## Sb2S3 (R-3m), sheet, 1 layer
HSEsol results
VBM depth below vacuum: 6.2 eV